DFT results

According to r²SCAN+rVV10, BaBi2SSc2(001) surface [P4/mmm] (top layer a half layer of Ba, then Bi) has an electron work function of 2.45 eV.

At the r2SCAN meta-GGA level, AsGePZn(10-11) surface [R3m] (top layer a half layer of Zn, then P) shows an electron work function of 5.00 eV.

According to r2SCAN meta-GGA, CuGe2Zr(001) surface [P4/nmm] (top layer Zr, then Ge) has an electron work function of 3.15 eV.

According to r2SCAN meta-GGA, MnRu4Ta3(010) surface [Pmmm] (top layer Ta2Ru2, then TaMnRu2) has an electron work function of 4.79 eV.

According to r2SCAN meta-GGA, the (101) surface of HfIn [P4/mmm] (ending in HfIn over HfIn) has an electron work function of 4.23 eV.

At the r2SCAN meta-GGA level, the (0001) surface of Sc2MgZn3 [P-3m1] (ending in Zn over Sc) shows an electron work function of 4.08 eV.

According to r2SCAN meta-GGA, Cu3PSSe3(010) surface [Cm] (top layer CuSe, then CuSe) has an electron work function of 5.54 eV.

According to r2SCAN meta-GGA, the (100) face of Dy-123 (DyBCO) (top layer Cu3O5, then Ba2DyO2) has an electron work function of 6.28 eV.

At the r2SCAN meta-GGA level, the (001) surface of Ca2Pt2Ga [C2/c] (ending in half a plane of Ga over Ca) shows an electron work function of 3.08 eV.

At the r2SCAN meta-GGA level, C40 Al2W(10-10) surface (top layer W, then 2 Al) shows an electron work function of 3.88 eV.

According to r2SCAN meta-GGA, the (001) surface of HfAu4Zn [C2/m] (ending in Au over Au and Hf) has an electron work function of 4.53 eV.

According to r2SCAN meta-GGA, AuIn2Pd(10-11) surface [P-3m1] (top layer a half layer of Pd, then In) has an electron work function of 4.22 eV.

According to r2SCAN meta-GGA, the (011) surface of Y3Mg2Au3In [Amm2] (ending in Y over Y and Au) has an electron work function of 2.80 eV.

According to r2SCAN meta-GGA, MnV(110) surface [Pm-3m] (top layer MnV, then MnV) has an electron work function of 4.51 eV.

According to r2SCAN meta-GGA, the (001) surface of Ca2Ir2InSn3 [Cm] (ending in In over CaIr) has an electron work function of 3.98 eV.

At the r2SCAN meta-GGA level, the (001) surface of Zr13S24 [P-1] (ending in S (out of 4 S) over half a plane of Zr, 3 S (out of 4 S), 2 Zr, 4 S, 2 Zr, 4 S and 3 Zr) shows an electron work function of 4.82 eV.